Formula & Case & Functional & Remark & lg θ$_{eq}$ for molecular adsorption at 250 °C, with no reactions considered \\
\hline
bare tungsten(110) & tetrakis(tert-butoxo)hafnium adsorbed on a full inhibitor layer of acetylacetone (enol) (bound by Hacac → C5H7O2* + ½ H2; 2.7 per nm²), less one molecule per cell,, A = 1.48 nm², P = 10 Pa & transition-state theory on optB88-vdW//r2SCAN+rVV10 & not checked against measurements; its electronic state is in doubt; with estimated vibrations & -5.3 \\